Simulation summary

Calculations on the CaF₂(111)/Hf(0001) interface with r2SCAN+rVV10 (remark: this method failed a lab check: a work of adhesion's change between two substrates) yield a separation work of 0.69 J/m2, an adhesion energy W_ad (capped at twice the metal's surface energy) of 0.69 J/m2 and a Young–Dupré contact angle of 133 degrees.